Simulation summary

r2SCAN run on CoTi2WN5 in Cmme finished: calculated band gap = 0.0 eV
r2SCAN run on C3Mn3V2 in No. 12, (10-1)-oriented surface finished: surface energy = 1.5 J/m²